Calculated properties

Calculations on ScAl2B6 [P6/mmm] with r2SCAN yield a mean absorption cross section per unit volume of a small sphere in water at wavelengths from 700 to 1350 nm of 6.8 μm² per μm³ and a mean absorption cross section per unit volume of a small sphere in water at wavelengths from 400 to 700 nm of 22.1 μm² per μm³.